Computed values

Cu1 Te1, P atom occupying a Te lattice site in a sheet, 25% P doping by PBE (remark: doubtful) → work function φ 4.6 eV
Al3 Co1 Pt1 Rh1 (Immm, no. 71) by PET-OMat-S (machine-learned potential) → average volume per atom 13 A^3/atom
Cd1 Cl2 (R-3m, no. 166), two-dimensional (2D) nanosheet, 5-layer-thick film by r2SCAN+D3(BJ) → EA 4.0 eV
Hf3TiS8 (P-3m1), sheet, 1 layer by r2SCAN → E_vac − E_VBM 6.5 eV
VSSe (P3m1), sheet, 4 layers by LDA → N(E) within ~0.2 eV of EF 0.796 states/eV per atom
epsilon-InSe, two-dimensional (2D) nanosheet, 3-layer-thick film by PBE+D3(BJ) → mean nearest-neighbour (NN) spacing 2.661 Å, thickness between the outermost atoms 21.98 Å, average interlayer distance d 8.302 Å
Pb5 Se1 Te4 (I4/mmm, no. 139) by LDA → calculated largest eigenvalue gap in the neighborhood of the Fermi level 0.455 eV, calculated occupied-unoccupied gap 0.455 eV
Nb1 Si8 Ta1 W2 (P-1, no. 2) by PET-MAD-S 1.6 (machine-learned potential) → polycrystalline shear modulus in the Voigt-Reuss-Hill approximation 155.6 GPa, E_VRH 359.0 GPa, maximum zone-centre phonon frequency ω_max of the modelled cell 386.6 cm⁻¹, TaWSi4–NbWSi4 mixing energy (C2/m endmembers as reference) 0.732 meV per atom, Poisson's ratio (Voigt–Reuss–Hill average) 0.154, polycrystalline P-wave velocity 6.630 km s⁻¹
Bi2 Mg2 Sr1 (P-3m1, no. 164) by PBE → calculated band gap Eg 0.6 eV
(110) half-Heusler NiMnSb surface, d_slab = 6.3 Å by PBEsol (remark: doubtful: it includes the strain energy of another functional's geometry) → surface energy per unit area 1.6 J/m2
Ir1 Sn2 (Fm-3m, no. 225) by PBEsol → lattice constant a 6.346 Å, crystal density 11.16 g cm⁻³, mean nearest-neighbour (NN) spacing 2.748 Å, minimum interatomic distance 2.748 Å [measured: a = 6.338 Å (fluorite type)]
Hf1 Na2 O4 Zn1 (C2/m, no. 12) by r2SCAN → lattice constant a 10.89 Å, b-axis length 3.145 Å, c-axis lattice parameter 5.449 Å, crystal density 6.375 g cm⁻³, mean nearest-neighbour (NN) spacing 2.171 Å, angle β between the conventional lattice vectors a and c 98.88 °
Cd2 Hg2 Se1 Te3 (R3m, no. 160) by PET-OMAD-S (machine-learned potential) → average volume per atom 33 A^3/atom
Ca2 Mo1 O8 W1 (C2, no. 5), Y atom occupying a Ca lattice site (site 1 of 2), on 1 of 4 sublattice sites by PBEsol → net spin magnetic moment per cell 0.999 μB, maximum site-projected spin moment 0.317 μB
Ir1 O4 Rh1 (Cmmm, no. 65) by PBE → Poisson's ratio (Voigt–Reuss–Hill average) 0.324, polycrystalline P-wave velocity 6.453 km s⁻¹, polycrystalline shear wave velocity 3.296 km s⁻¹, Debye temperature from elastic wave velocities 497.1 K
Hg4 S2 Se1 Te1 (Pmm2, no. 25) by LDA → formation energy per atom -0.2 eV per atom
Cd1 Mg1 O3 Zn1 (P-3m1, no. 164) by SevenNet-l3i5 (machine-learned potential) → polycrystalline shear modulus in the Voigt-Reuss-Hill approximation 55.08 GPa, E_VRH 147.3 GPa, stiffness matrix element C11 221.7 GPa, stiffness matrix element C12 115.8 GPa, stiffness matrix element C13 104.1 GPa, stiffness matrix element C33 272.6 GPa
S1 Te1 Zn2 (P3m1, no. 156) by PET-MAD-S 1.6 (machine-learned potential) → polycrystalline shear modulus in the Voigt-Reuss-Hill approximation 28.04 GPa, E_VRH 72.47 GPa, stiffness matrix element C11 96.11 GPa, stiffness matrix element C12 39.94 GPa, stiffness matrix element C13 33.76 GPa, stiffness matrix element C33 117.0 GPa
calcite-type AlBO3, Pb atom occupying an Al lattice site, on 1 of 8 sublattice sites by PBE → net spin magnetic moment per cell 0.998 μB, maximum site-projected spin moment 0.314 μB
(11-20) Mg3 O4 Zn1 surface (P3m1, no. 156), d_slab = 6.4 Å by revPBE (remark: doubtful: it includes the strain energy of another functional's geometry) → surface energy per unit area 1.3 J/m2
Al5 Ga1 N4 P2 (P31m, no. 157) by r2SCAN → maximum zone-centre phonon frequency ω_max of the modelled cell 741.9 cm⁻¹
Cl3 Sc1 (R-3, no. 148), two-dimensional (2D) nanosheet, 3-layer-thick film by HSE06 → calculated direct gap Eg,dir 5.413 eV
C1 Mo1 N1 Ti1 (P3m1, no. 156), neutral vacancy on the N sublattice (next to 6 Mo), pure-element reservoirs, 32-atom supercell by PBEsol → ΔEf 3.0 eV
Cu1 Ga1 I4 (C2/m, no. 12), two-dimensional (2D) nanosheet, 2-layer-thick film by r2SCAN → work function φ 5.1 eV